HF with added CF₃CO₂H (3000 Pa, 280 °C) by B3LYP-D3(BJ) saddle energies with OrbMol vibrations in Eyring rates (remark: the pressure is the additive's, beside 1,000 Pa of HF) → helper's share of the nitride's rate 0.78, log10 of the nitride's etch rate in nm/min -1.95, log10 of the selectivity for nitride 3.14